Calculated properties

When monoclinic RuOs₃Ta₄ [C2] is calculated with DFT (r2SCAN), the formation energy is -0.25 eV per atom.